DFT results

Crystal; Symmetry; Method; Remark; Enthalpy of formation [eV atom⁻¹]
Mg3SSe2; Immm; SCAN; doubtful: it includes the strain energy of another functional's geometry; -1.51
Zr₂TiS₂Se₄; P-3m1; r2SCAN+D3(BJ); -; -1.53
TiHf4AlC2; P-6m2; WC; doubtful: it includes the strain energy of another functional's geometry; -0.62
CaYNO; P4/mmm; TM; -; -2.40
Cs2KInCl6; R-3; r2SCAN+D3(BJ); doubtful: it includes the strain energy of another functional's geometry; -2.06
TaRuAs; F-43m; MS-B86bl; -; -0.44
Ba₂LuAgO₄; P4/mmm; PBEsol; -; -2.51
SnGe₃C₆; I-4m2; MACE-MPA-0 (machine-learned potential); -; 0.80
InGa₂BP₄; Cm; PBEsol; -; -0.18
V4MoC4; I4/m; SCAN+rVV10; -; -0.54
NaLiZnSeS; Cm; HSE06; -; -1.17
TiNbSb; I4mm; PBEsol; -; -0.38
LaHfNbO6; P-31c; SevenNet-0 (machine-learned potential); -; -3.23
LuOF; P2₁/c; SevenNet-0 (machine-learned potential); -; -3.97
InAl₂AsP₂; P3m1; MS2; doubtful: it includes the strain energy of another functional's geometry; -0.53
K₂SeCl₄; I4/mmm; vdW-DF2; -; -1.48